Simulation summary

When PtRh4 [R-3m, rhombohedral] is calculated with PET-OMat-S (machine-learned potential), the lowest optical phonon at the zone centre (negative if imaginary) is 64.95 cm⁻¹.